Simulation summary

the gas-phase dipolar dissociation e⁻ + Rh(C2H4)2 → Rh(C2H4)⁻ + C2H4⁺ + e⁻ was studied in ωB97M-V//ωB97X-D3(BJ) (remark: not checked against measurements; spin-contaminated), where its thermochemical threshold at 0 K equals 11.31 eV.